First-principles data

formula	symmetry	case	method	yellowness b*	chroma C*	share of sunlight that a flat surface absorbs [%]	transmittance of daylight through a film 10 nm thick [%]	width of the hyperbolic range of photon energy [eV]	contrast of the reflectance between polarisations at 633 nm [points]
PScZr	Pnma	wavelength: 633, thickness: 10	DFT (PBEsol)	4	5	46	30	0.00	4
Co2LuSi2	I4/mmm	wavelength: 633, thickness: 10	DFT (PBEsol)	5	8	43	38	0.00	31
Pd3Pt2SeZn	Pmm2	wavelength: 633, thickness: 10	DFT (PBEsol)	4	5	33	21	0.00	3
ordered PdIn0.75Ga0.25	Im-3m	wavelength: 633, thickness: 10	DFT (PBEsol)	11	11	32	44	0.00	0